Task: estimate the hybrid DFT (HSE06) result for rhombohedral CaLi4P2 in R-3m.
Answer: strong-absorption edge at α = 10 × 10⁴ cm⁻¹ 3.065 eV, optical reflectance for 589 nm light 23.68 %, refractive index n (λ = 589 nm) 2.896, Im(ñ) at 589 nm 0.000, refractive index n (λ = 193 nm) 1.993 and Im(ñ) at 193 nm 1.982

Task: estimate the HSEsol result for monoclinic TiZn2Al5 in C2/m ((010) biaxial strain, ε = -2%).
Answer: DOS within ~0.2 eV of E_F 0.246 states/eV per atom, E(ε) − E(0) 7.802 meV per atom and mean in-plane normal stress in the tension-positive convention -4.190 GPa

Task: estimate the DFT (PBEsol) result for monoclinic Cs2RbTl3I6 in C2/m ((001) biaxial strain, ε = -2.4%).
Answer: atomic volume 46 Å3/atom

Q: What does DFT (PBEsol) give for rhombohedral La2FeNiO6 in R-3?
A: The DOS within ~0.2 eV of E_F is 0.476 states/eV per atom, the spin polarization near the Fermi level is -92.31 % and the highest spin magnetic moment among all atomic sites is 2.159 μ_B.

Q: What does hybrid DFT (HSE06) give for tetragonal Ba4CuAuAs2 in P4/mmm?
A: The theoretical energy gap is 0.6 eV.

Q: What does DFT (r2SCAN) give for α-manganese sulfate?
A: The d_max from O to its first coordination shell is 1.497 Å.

Q: What does DFT (r2SCAN) give for monoclinic CsNa2TaTeSe3 in Cm?
A: The atomic volume is 34 Å3/atom.

Task: estimate the EAM (force field) result for orthorhombic MoAg2 in Immm.
Answer: atomic volume 17 Å3/atom

Q: What does rVV10 give for monoclinic C6H8As2O4 in P21/c?
A: The DOS within ~0.4 eV of E_F is 0.039 states/eV per atom.

Task: estimate the HSE12 result for hexagonal ZrPd2Sb in P63/mmc.
Answer: DOS within ~0.2 eV of E_F 0.421 states/eV per atom

Q: What does DFT (r2SCAN) give for Hf5Ga2C3 in R-3m?
A: The lattice parameter along the a axis is 3.282 Å, the lattice parameter c is 49.63 Å, the crystallographic density D_x is 11.49 g cm⁻³ and the average nearest-neighbor distance is 2.390 Å.

Task: estimate the DFT (LDA) result for monoclinic Sn5PbSe8 in C2/m (remark: doubtful: it includes the strain energy of another functional's geometry).
Answer: ΔE_f -0.4 eV/atom